First-principles data

Crystal  Space group  Theory  Result
Hf2N  I41/amd  r2SCAN  density of states at the Fermi energy including spin-orbit interaction 0.44 per eV per atom; cohesive energy per atom with spin-orbit coupling (SOC) 6.93 eV atom⁻¹
tetragonal Ir<sub>2</sub>Rh<sub>4</sub>La  No. 139  r2SCAN  density of states at the Fermi energy including spin-orbit interaction 1.26 per eV per atom; cohesive energy per atom with spin-orbit coupling (SOC) 5.67 eV atom⁻¹
monoclinic ZrU<sub>2</sub>Rb<sub>2</sub>Se<sub>6</sub>  No. 12  r2SCAN+rVV10  density of states at the Fermi energy including spin-orbit interaction 0.14 per eV per atom
monoclinic Au<sub>2</sub>PtCa<sub>8</sub>  No. 12  r2SCAN  density of states at the Fermi energy including spin-orbit interaction 0.64 per eV per atom
Nb2VW  Fm-3m  r2SCAN  density of states at the Fermi energy including spin-orbit interaction 0.94 per eV per atom; cohesive energy per atom with spin-orbit coupling (SOC) 6.23 eV atom⁻¹
monoclinic Sr<sub>4</sub>CmTi<sub>5</sub>O<sub>15</sub>  No. 12  r2SCAN+U  density of states at the Fermi energy including spin-orbit interaction 0.15 per eV per atom
monoclinic Sn<sub>3</sub>Ag<sub>2</sub>Se<sub>8</sub>  No. 12  r2SCAN+rVV10  density of states at the Fermi energy including spin-orbit interaction 0.31 per eV per atom
half-Heusler ZnNiSb  -  r2SCAN  density of states at the Fermi energy including spin-orbit interaction 0.37 per eV per atom
orthorhombic AuCaBa  No. 61  r2SCAN  density of states at the Fermi energy including spin-orbit interaction 0.79 per eV per atom
rhombohedral BiRh<sub>3</sub>Ca<sub>2</sub>  No. 166  r2SCAN  density of states at the Fermi energy including spin-orbit interaction 0.54 per eV per atom
monoclinic SnPt<sub>2</sub>Rh<sub>8</sub>  No. 12  r2SCAN  density of states at the Fermi energy including spin-orbit interaction 1.25 per eV per atom
tetragonal Sn<sub>4</sub>AgCa<sub>5</sub>  No. 123  r2SCAN  density of states at the Fermi energy including spin-orbit interaction 0.35 per eV per atom
Y3BiSb2  Immm  r2SCAN+rVV10  density of states at the Fermi energy including spin-orbit interaction 0.13 per eV per atom
orthorhombic AuLaSi  No. 71  r2SCAN  density of states at the Fermi energy including spin-orbit interaction 0.27 per eV per atom
monoclinic Pt<sub>8</sub>Pd<sub>2</sub>V  No. 12  r2SCAN  density of states at the Fermi energy including spin-orbit interaction 1.13 per eV per atom
monoclinic AuPt<sub>2</sub>La<sub>6</sub>N  No. 14  r2SCAN  density of states at the Fermi energy including spin-orbit interaction 0.83 per eV per atom
trigonal AuPt<sub>2</sub>Mg<sub>6</sub>  No. 164  r2SCAN  density of states at the Fermi energy including spin-orbit interaction 0.32 per eV per atom
rhombohedral Au<sub>2</sub>PtBa<sub>6</sub>P  No. 146  r2SCAN  density of states at the Fermi energy including spin-orbit interaction 0.87 per eV per atom
rhombohedral RhSb<sub>3</sub>S<sub>8</sub>  No. 166  r2SCAN+rVV10  density of states at the Fermi energy including spin-orbit interaction 0.46 per eV per atom
tetragonal Rh<sub>4</sub>HfLa<sub>2</sub>Ge<sub>3</sub>  No. 115  r2SCAN  density of states at the Fermi energy including spin-orbit interaction 0.44 per eV per atom
hexagonal Pt<sub>8</sub>LaSrB<sub>2</sub>  No. 191  r2SCAN  density of states at the Fermi energy including spin-orbit interaction 0.35 per eV per atom
orthorhombic RuBi<sub>2</sub>AgO<sub>8</sub>  No. 65  r2SCAN  density of states at the Fermi energy including spin-orbit interaction 0.15 per eV per atom
orthorhombic Bi<sub>3</sub>Se<sub>4</sub>  No. 65  r2SCAN+rVV10  density of states at the Fermi energy including spin-orbit interaction 0.28 per eV per atom
orthorhombic IrNiYb  No. 74  r2SCAN  density of states at the Fermi energy including spin-orbit interaction 2.83 per eV per atom